Simulation summary

Calculations on the (100) facet of TeO₂ (tellurium dioxide) (Ima2) (10.4 Å film) with DFT (r2SCAN) (remark: doubtful: the cells may differ in a second way, such as a distortion that only some of them made, so their differences needn't come from the stated change) yield a surface energy σ of 0.44 J m⁻².